Simulation summary

* wurtzite GaN with Mg on 25% of the cation sites and Hf on 25% of the cation sites, stress-free, one quasi-random Ga24Mg12Hf12N48 cell: PBEsol (remark: not checked against measurements) cell length a 3.341 Å, lattice constant c 5.196 Å
* SiHI + F channel of gas-phase SiHFI dissociation: CCSD(T)//ωB97X-D3(BJ) (remark: not checked against measurements) BDE at 0 K 5.02 eV